| formula | case | theory | shortest nonbonded distance from adsorbate N to surface F [Å] | largest change in N-N bond length on adsorption [Å] | largest change in N-O bond length on adsorption [Å] |
|---|---|---|---|---|---|
| N2O adsorbed on fluorinated α-Al2O3(0001), with 15.3 bridging F per nm² | coverage 0.73 per nm², intact | r2SCAN+rVV10 | 2.84 | -0.001 | 0.001 |